{"formula": "c-elemental silicon", "case": "Sb on a lattice site neighboring a Si self-interstitial, charge 0, spin 1/2, about Cs symmetry, nucleus: Si with 4 Si at 2.29 to 2.44 Å, part of the defect, 3.05 Å from the atom with the most spin", "xc": "r2SCAN on HSE06 geometries", "N↑ − N↓ in the atom's Voronoi cell [electrons]": 0.062}